DFT results

Q: What does r²SCAN+SOC give for a neutral Pd vacancy (site 2 of 4) in Mg2TaPd9 in P4/mmm (24-atom cell)?
A: The electronic DOS in a window of about ±0.4 eV centered on the Fermi energy is 0.572 states/eV per atom.